Al4Ni3Ag in P4/mmm was studied in HSE06 hybrid DFT, where its density of states within about 0.2 eV of the Fermi energy equals 0.231 states/eV per atom. Ag4AuHf in F-43m was studied in HSE12, where its density of states within about 0.2 eV of the Fermi energy equals 0.376 states/eV per atom. GaNbZr in I4/mmm was studied in rSCAN, where its density of states within about 0.2 eV of the Fermi energy equals 0.805 states/eV per atom. A sheet of ZrSnS2Se2 (-0.5% biaxial strain in its plane) was studied in WC, where its density of states within about 0.2 eV of the Fermi energy equals 0.143 states/eV per atom. Within DFT (PBEsol), GaFeMn6C2 in Fm-3m is found to have a density of states within about 0.2 eV of the Fermi energy of 0.883 states/eV per atom, a spin polarization around the Fermi energy of 19.19 % and a largest local magnetic moment (spin contribution) of 3.145 μB. Within DFT-LDA, GaPt2Mg in Fm-3m is found to have a density of states within about 0.2 eV of the Fermi energy of 0.434 states/eV per atom and an average vF of 7.811 10⁵ m/s. layered perovskite RuSr2O4 was studied in r2SCAN meta-GGA, where its density of states within about 0.2 eV of the Fermi energy equals 0.488 states/eV per atom. Within r2SCAN meta-GGA, GaZn3Y4 in R-3m (uniaxial strain ∥ [1-100]: +1.2%) is found to have a density of states within about 0.2 eV of the Fermi energy of 0.764 states/eV per atom, an E_strain of 0.969 meV/atom and a uniaxial tensile stress (negative in compression) of 1.235 GPa.